Simulation summary

La5Ge3 (No. 193) by HSEsol -> La spin moment 0.13 μ_B
La5Si3 (No. 140) by rev-vdW-DF2 -> La spin moment 0.00 μ_B
cubic Laves phase LaRu2 by HSE -> La spin moment 0.14 μ_B, Ru spin moment 1.08 μ_B